First-principles data

* aqueous-phase scission of the Si-C linkage by H3PO4 in the Si(OH)3-CH3 cluster representing a low-κ SiCOH dielectric, 3 further explicit waters, etchant at 1 mol/L, dissociative path: B3LYP-D4/C-PCM (remark: this method missed its lab check) Gibbs free energy rise ΔG (25 °C, between the two barrier-defining points of ωB97M-V) 165.9 kJ mol⁻¹